Calculations on Au on Si's site next to C on Si's site in diamond cubic Si (Fd-3m) (charge 0, spin 1/2, about Cs symmetry, nucleus: Si with 4 Si at 2.35 to 2.38 Å, 5.86 Å from the atom with the most spin, mean of 2 alike) with HSE06 (remark: the isotropic part lacks core polarization) yield a principal ²⁹Si hyperfine value (smallest in size) of -15.3 MHz, a principal ²⁹Si hyperfine value (middle in size) of -16.3 MHz and a principal ²⁹Si hyperfine value (largest in size) of -28.0 MHz.